DFT results

compound & system & method & remark & V$_{rel}$ (q = -1, E$_F$ = VBM) [Å³] & trace of the relaxation volume tensor for q = -1, E$_F$ at the CBM [Å³] & linear strain dependence of the formation energy under in-plane biaxial tension on (001), defect charge -1, Fermi level pinned at the valence band edge [meV/%] & strain derivative of the defect formation energy under uniaxial tension along [110], charge state -1, Fermi level at the VBM [meV/%] \\
\hline
cubic zinc telluride & substitutional Cu impurity at the Zn site, lowest-energy configuration for each charge state & DD-r2SCAN & not checked against measurements & -8.3 & -25.2 & 24 & 12 \\